GaAl₂As₃ (space group I-4m2); TASK; calculated smallest direct gap 2.365 eV
3C-GeC; GW (G₀W₀@PBE); calculated smallest direct gap 4.186 eV